DFT results

[ωB97M-V/SMD//B3LYP-D4 with 12 explicit outer waters] aqueous [Mn(C2H3O2)(H2O)5]²⁺, octahedral, quintet, ligand bound by 1 carboxyl O; ligand, in any protonation state: acetate: summed IAO partial charge of the outer waters = 0.74 e
[ωB97M-V/SMD//B3LYP-D4 with 12 explicit outer waters] aqueous [Mn(NO3)(H2O)5]²⁺, octahedral, quintet, ligand bound by 1 O; ligand, in any protonation state: nitrate: summed IAO partial charge of the outer waters = 0.83 e